At the rMS-RPBEl level, HfZr₂TiN₄ [P3m1] shows a DOS within ~0.4 eV of E_F of 0.283 states/eV per atom. At the r2SCAN meta-GGA level, Ge substituting for Sb in USbBi [P4/nmm] (1 in 8) shows a DOS within ~0.4 eV of E_F of 0.947 states/eV per atom, a spin polarisation near the Fermi level of 3.75 %, a total spin moment per cell of 0.266 Bohr magnetons and a highest spin moment of any atom of 2.282 Bohr magnetons. According to r2SCAN+D3(BJ), a Bi-on-Se substitution (next to 3 Ta) in HfTaS₂Se₂ [Cm] (1/12 substitution) has a DOS within ~0.4 eV of E_F of 0.327 states/eV per atom. According to DFT-LDA, a neutral Ge monovacancy in GeSi₃C₃Sn [Pm] (cell size N_atoms = 32) has a DOS within ~0.4 eV of E_F of 0.112 states/eV per atom.